Ni4GaGe3 (Pmc21), (120) surface, no spin; DFT-r2SCAN; surface energy 1.28 J m⁻²
pyrite-type silicon diphosphide(100); DFT-r2SCAN; surface energy 0.61 J m⁻²
cubic Y4IrIn(100) (F-43m, No. 216); DFT-r2SCAN; surface energy 1.22 J m⁻²
tetragonal Th2Ge(001) (I4/mcm, No. 140); DFT-r2SCAN; surface energy 1.34 J m⁻²
Cu2Al2TeS3 (C2), (20-1) surface; DFT-r2SCAN; surface energy 0.48 J m⁻²
monoclinic Mg3Te2Se(010) (Cc, No. 9); r2SCAN+rVV10; surface energy 0.51 J m⁻²
tetragonal Pd9ZnSb2(001) (P4/mmm, No. 123); DFT-r2SCAN; surface energy 1.36 J m⁻²
cubic Ti6Al2C(111) (Fm-3m, No. 225); DFT-r2SCAN; surface energy 1.88 J m⁻²
luzonite-type InGa3P4 (P-43m), (210) surface; r2SCAN+rVV10 (remark: may be polar); surface energy 1.22 J m⁻²
rhombohedral GdSbTe3(01-18) (R3m, No. 160); DFT-r2SCAN; surface energy 0.35 J m⁻²
Na2NiS2 (Cmc21), (130) surface, no spin; r2SCAN+rVV10; surface energy 0.73 J m⁻²
trigonal CoCu3Al6(20-21) (P3m1, No. 156), NSP calculation; DFT-r2SCAN; surface energy 1.59 J m⁻²